compound	symmetry	system	functional	remark	result
Si-O bond-breaking reaction of the SiON model cluster Si(NHSiH3)2(OH)-OSiH3 by acid hydrolysis with H3O⁺ as the aqueous etchant	-	3 extra explicit H2O, [etchant] = 1 M, associative pathway	ωB97M-V/C-PCM//B3LYP-D4	this method missed its lab check	Gibbs energy of the reactant complex relative to the separated reactants (25 °C) 17.1 kJ/mol; Gibbs energy of the first transition state relative to the separated reactants (Si-O forms, 25 °C) 49.5 kJ/mol; Gibbs energy of the first intermediate relative to the separated reactants (adduct, 25 °C) 25.5 kJ/mol; Gibbs energy of the second transition state relative to the separated reactants (3 H transfers, 25 °C) 64.9 kJ/mol; Gibbs energy of the second intermediate relative to the separated reactants (adduct, 25 °C) -0.8 kJ/mol; Gibbs energy of the third transition state relative to the separated reactants (Si-O forms, 25 °C) 36.8 kJ/mol
a-Al2O3 (7.2 OH/nm²)	-	reaction C4H11O3Si* + H* → Si(nBu)(OH)3 at a full inhibitor layer of butyltrihydroxysilane (bound by Si(nBu)(OH)3 + OH* → SiC4H11O3* + H2O; 3.6 per nm²), 1.11 nm² of surface per supercell	transition-state theory on HSE06-D3(BJ)//r2SCAN+rVV10	r2SCAN+rVV10 missed its lab check on layers' densities and losses; one patch of a glass that a learned potential made; the slab has a lower form; with estimated vibrations	log10 of the net rate per site in s⁻¹, ignoring competing reactions (150 °C) -11.4; log10 of the net rate per site in s⁻¹, ignoring competing reactions (250 °C) -5.5; log10 of the net rate per site in s⁻¹, ignoring competing reactions (350 °C) -1.6; log10 of the net rate per site in s⁻¹, ignoring competing reactions (450 °C) 1.3
OH/H-terminated Si(100)-(2×1) (one of each per dimer, all OH on the same side of the dimer row)	-	Cl atom (bonded to Si of the surface) of reacted BCl3 (split into BCl2HO (with OH from the slab, with no bond to the surface) and Cl (on Si)), adsorption density 0.85 nm⁻²	r2SCAN ΔSCF on r2SCAN+rVV10 geometries	not checked against measurements; other products may be lower	core-level Cl 2p3/2 binding-energy shift (relative to Cl bonded to B in gaseous BCl3) -3.26 eV; initial-state part of the Cl 2p3/2 shift (relative to Cl bonded to B in gaseous BCl3) -0.96 eV; final-state (screening) part of the Cl 2p3/2 shift (relative to Cl bonded to B in gaseous BCl3) -2.30 eV
bare TiN(100)	-	surface Ti atom (bonded to 5 N and H; 0.1 Å below the adsorbate-free surface's top heavy atom) beside intact adsorbed SiHCl3, coverage 0.86 per nm²	RPBE ΔSCF on r2SCAN+rVV10 geometries	its lab check passed, but had no case like this; at best metastable, as a reacted form is lower	core-level Ti 2p3/2 binding-energy shift (relative to the substrate's own line) -0.03 eV
Hf2Si2O5N2 in non-crystalline form	-	reaction Si-O + HF → Si-F + H-O of one molecule with one Si-O bond, at one 1.59 Å bond picked as typical, with the attacked Si bonded to 2 O and 2 N, and the leaving O to 1 Si and 1 Hf at an angle of 171° to the bond, with the molecule beside it, before it reacts	r2SCAN+rVV10	a learned potential made the glass; other bonds change too	Bader charge of the attacked Si 3.18 e; Bader charge of the leaving O -1.51 e; Bader charge of the molecule's F -0.81 e; Bader charge of the transferred H 0.78 e
the reaction Ru(acac)2(CO)2* → Ru(acac)2(CO)* + CO* on Ru(0001) precovered with 5.0 H per nm²	-	1.59 nm² cell, acac: acetylacetonate	rev-vdW-DF2	the search may have missed a lower arrangement of the layer	Ru-C distance in the transition state (breaking bond) 2.43 Å; magnitude of the transition state's imaginary frequency (rigid slab) 83 cm-1; net Bader charge on the adsorbate in the transition state -1.02 e; zero-point correction to the forward barrier 0.00 eV
cubic CsHgCl3	-	structure optimized with r2SCAN	r2SCAN + Boltzmann transport with a constant mean free path	this method missed its lab check; without dispersion, so weakly bound layers or chains may lie too far apart; its Fermi surface is small, so slight doping could change this greatly; it has a gap, or nearly one, in some functional, so may be no metal; may not be converged; the bands' parts of the mean Hall coefficient nearly cancel, so unequal scattering could change even its sign	ordinary weak-field Hall coefficient at 295 K (negative if electron-like) -21.1 ×10⁻¹⁰ m³/C
dissociative ionization of gaseous POCl3 into PCl3 + O⁺ + 2 e⁻ by electron impact	-	-	B2GP-PLYP-D3(BJ)//ωB97X-D3(BJ)	not checked against measurements	thermochemical threshold energy at 0 K 18.85 eV
reaction SiH* → H* + Si* on Si-terminated C49-TiSi2(021) (axes a < c < b)	-	-	harmonic transition-state theory on r2SCAN+rVV10//rev-vdW-DF2	the same calculation in rev-vdW-DF2 missed its lab check on barriers	log10 of the forward rate constant in s⁻¹ (200 °C) 8.4; log10 of the forward rate constant in s⁻¹ (300 °C) 9.2; log10 of the forward rate constant in s⁻¹ (400 °C) 9.7; log10 of the backward rate constant in s⁻¹ (300 °C, per site at unit coverages) 8.4
O-site N dopant in amorphous InGaZnO (In/Ga/Zn = 3/1/2)	-	O site with Ga–O = 1.95 Å and In–O = 2.08, 2.19, 2.27 Å before defect formation	HSE06	a learned potential made the glass; not checked against measurements, and a related check on crystals missed; a single hole may be bound too weakly; one site in one model	transition level below conduction band (+1/0) 0.11 eV; transition level below conduction band (0/-1) 1.00 eV; transition level above valence band (+1/0) 2.12 eV; transition level above valence band (0/-1) 1.23 eV
InGaZnO4	P2/m	W on In's site next to a vacancy of Ga, Ga and Zn ordered in rows, charge +1, spin 1/2, on the In site with 6 O at a mean 2.19 Å, about C1 symmetry, nucleus: In with 6 O at 2.14 to 2.21 Å, 4.85 Å from the atom with the most spin	HSE06	not fully relaxed; the isotropic part lacks core polarization	isotropic ¹¹⁵In hyperfine coupling a -1.42 MHz; axial ¹¹⁵In hyperfine coupling b (A∥ = a + 2b) 0.13 MHz
CuAu-ordered GaAlAs2	P-4m2	gallium-site hafnium, alloy with ordered site occupancies	r2SCAN	-	Bader charge of the Hf atom (defect charge +1) 1.85 e; Bader charge of the Hf atom (defect charge 0) 1.67 e
SiO2(0001) (α-quartz, 9.7 geminal SiOH/nm²)	-	etch step (*O)2SiF(OH) + HF(g) → (*O)2SiF2 + H2O(g) (HF replacing OH), simulation box with 1.44 nm² in-plane area	r2SCAN+rVV10	-	highest occupied level of the slab (before the step, relative to vacuum) -8.19 eV; lowest unoccupied level of the slab (before the step, relative to vacuum) -1.93 eV; change in the cell's outward dipole (at the transition state, from the surface before the step) -0.07 e Å
baddeleyite-type hafnia	-	lanthanum–hydrogen complex (La_Hf–H_i), net magnetization 0 μB (q = 0), 1 μB (q = -1)	DD-r2SCAN	one charge is never the lowest (negative U)	mass-weighted displacement ΔQ between the charge states (0/-1) 2.43 amu^½ Å; largest displacement of an atom between the charge states (0/-1) 0.18 Å
diamond-cubic Ge	Fd-3m	interstitial W	DD-RSH-CAM	a lower state may be missing; a further charge may be stable; this method missed its lab check	lowest stable charge 0.00 e
the gas-phase dissociative ionization e⁻ + TiH2F2 → TiH2F⁺ (rearranged) + F + 2 e⁻	-	-	B2GP-PLYP-D3(BJ)//ωB97X-D3(BJ)	not checked against measurements	thermochemical threshold energy at 0 K 13.55 eV
3R-molybdenum disulphide	R3m	interstitial nitrogen atom	HSE06	a lower state may be missing; this method missed its lab check	highest stable charge 0.00 e; lowest stable charge -1 e
amorphous Si30B8O72 (borosilicate glass, 4 B : 15 Si)	-	reaction Si-O + HF → Si-F + H-O of one molecule with one Si-O bond, for one representative 1.61 Å Si–O bond, attacked Si coordinated by 4 O, leaving O by 2 Si, Si–O–Si angle 148°	rev-vdW-DF2 on r2SCAN+rVV10 geometries	the same calculation in r2SCAN+rVV10 missed its lab check on reaction energies; the glass is a bond-switching model	reaction energy (from the free gas and the empty glass, negative if favourable) 0.28 eV
CuAl2	I4/mcm	randomly placed Cu atoms on Al sites, 6.2 per 100 lattice sites, or 9% of the Al sites	r2SCAN on PBEsol geometries	-	density of states at the Fermi level 0.35 states/(eV atom)
gas-phase reaction B(iPr)Cl2 → BHCl2 + propene	-	-	transition-state theory on CCSD(T)//PBE0-D3(BJ)	not checked against measurements	log10 of the high-pressure rate constant in s⁻¹ (200 °C) -7.3; log10 of the high-pressure rate constant in s⁻¹ (300 °C) -3.8; log10 of the high-pressure rate constant in s⁻¹ (400 °C) -1.4
indium antimonide (InSb)	F-43m	Ga_In at the (111) intrinsic stacking fault, charge q = 0, vs. the same site in the bulk crystal	PBEsol on rescaled r2SCAN geometries (VASP)	not checked against measurements	site energy (0.5 Å from the fault's middle towards the cation face, in hexagonal stacking) 0.021 eV; site energy (3.3 Å from the fault's middle towards the anion face, in hexagonal stacking) 0.019 eV; site energy (4.3 Å from the fault's middle towards the cation face, in cubic stacking) 0.007 eV
the reaction CoH(PF3)4* → Co(PF3)4* + H* on Si-terminated CoSi2(111)	-	-	optB88-vdW//rev-vdW-DF2	this method puts whole depositions too far uphill; the surface itself rearranges	reaction energy (each species adsorbed separately) 0.21 eV
wurtzite ZnO with Ti on 2.08% of the cation sites and compensating vacancies on 2.08% of the cation sites	-	stress-free, one quasi-random Zn46TiO48 cell	LDA	not checked against measurements	static permittivity perpendicular to c (at fixed strain) 9.50; static permittivity along c (at fixed strain) 10.46
HZO (HfZrO4)	Pc	hafnium-site copper, polar orthorhombic phase, Hf and Zr in alternate (001) planes, charge 0, spin 3/2, about C1 symmetry, nucleus: O with 1 Cu at 2.03 Å, 1 Hf at 2.36 Å and 1 Zr at 2.37 Å, 2.03 Å from the atom with the most spin	DD-PBE0 on HSE06 geometries	a lower, rearranged state exists	isotropic ¹⁷O hyperfine coupling a -29.0 MHz; axial ¹⁷O hyperfine coupling b (A∥ = a + 2b) -39.5 MHz; quadrupole coupling eQVzz/h of ¹⁷O -13.2 MHz; net spin on the atom (in its Voronoi cell) 0.948 electrons
wurtzite beryllium oxide	-	oxygen-site carbon	HSE06	-	zero phonon line (hole capture at charge -2) 4.96 eV; relaxation energy (hole capture at charge -2) 1.30 eV; mean phonon energy (hole capture at charge -2) 118 meV; lower bound on the Huang Rhys factor (hole capture at charge -2) 11.0; classical barrier to nonradiative capture (hole capture at charge -2) 2.58 eV; emission peak if radiative (hole capture at charge -2) 3.66 eV
CHC on Si-terminated TiSi(210) (b < c < a setting)	-	-	optB88-vdW//rev-vdW-DF2	the same calculation in rev-vdW-DF2 missed its lab check	formation energy (against CH4(g) and H2(g)) 2.79 eV
gas-phase abstraction Ni(acac)2 + OH → Ni(CH3C(O)CHC(CH2)O)(acac) + H2O	-	acac: acetylacetonate	transition-state theory with Eckart tunneling on ωB97M-V//ωB97X-D3(BJ)	not checked against measurements; a ground state's spin is unsure	log10 of the rate constant in cm³ molecule⁻¹ s⁻¹ (100 °C, high-pressure limit) -13.4; log10 of the rate constant in cm³ molecule⁻¹ s⁻¹ (200 °C, high-pressure limit) -13.5; log10 of the rate constant in cm³ molecule⁻¹ s⁻¹ (300 °C, high-pressure limit) -13.4; log10 of the rate constant in cm³ molecule⁻¹ s⁻¹ (400 °C, high-pressure limit) -13.4
antipolar Pbca HfO2 co-doped with 3.12% Gd and 3.12% Sc on the cation sublattice and charge-compensated by 1.56% vacancies on the O sublattice	-	zero external stress, random alloy modelled by one Hf30GdScO63 SQS	HSE06 on r2SCAN+rVV10 geometries	not checked against measurements; 4f levels left out	highest filled level relative to the polar Pca21 phase's (aligned at the anions) -0.12 eV; lowest empty level relative to the polar Pca21 phase's (aligned at the anions) 0.31 eV
thermal ALD of Ni2Si on Ni-terminated δ-Ni2Si(100) (axes b < a < c) from Ni(iPr-dad)2, then SiH3Cl	-	doses: 10 Pa for 2 s then 100 Pa for 10 s, with 5 s purges, iPr-dad: 1,4-diisopropyl-1,4-diazabutadiene	a mean-field microkinetic model on RPBE//rev-vdW-DF2 (worse than guessing on published processes)	this model missed its lab check; growth from the precursor alone may be false; the model has no sink for the precursor's carbon, so any that stays limits growth; some by-products' volatility is assumed; saturation is unsure, as dense layers rebuild the surface; no growth of Ni2Si; that may be false, as this functional puts deposition too far uphill	net Ni growth per cycle (400 °C) 0.00 atoms/nm²; net Si growth per cycle (400 °C) 0.00 atoms/nm²
adsorbate-free W (110) facet	-	surface W atom (bonded to 10 W, and to Si of the adsorbate; level with the adsorbate-free surface's top heavy atom) beside reacted Si2Cl6 (split into ClSi (on W), Cl2Si (on W) and 3 × Cl (on W)), adsorption density 0.88 nm⁻²	r2SCAN ΔSCF on r2SCAN+rVV10 geometries	its lab check passed, but had no case like this; other products may be lower	core-level W 4f7/2 binding energy (from the Fermi level, calibrated to one measured line) 31.08 eV; core-level W 4f7/2 binding-energy shift (relative to the substrate's own line) -0.32 eV; initial-state part of the W 4f7/2 shift (relative to the substrate's own line) -0.24 eV; final-state (screening) part of the W 4f7/2 shift (relative to the substrate's own line) -0.08 eV
Re at the Σ13 (431) symmetric tilt grain boundary about [-111] in bcc Mo	-	one impurity atom per 1.01 nm²	RPBE	the same calculation in r2SCAN missed its lab check	segregation energy from a substitutional site in bulk Mo (negative if bound) (most stable site) -0.34 eV
beta-Si3N4	P63/m	Al on Si's site, charge -1, atom: Si with 4 N at 1.69 to 1.75 Å, 2.9 Å from the defect	HSE06 ΔSCF on r2SCAN geometries	such values missed their lab check; the frozen core may make Si's shifts 10 to 20% too large	core-level Si 2p binding-energy shift (relative to the perfect crystal) -0.74 eV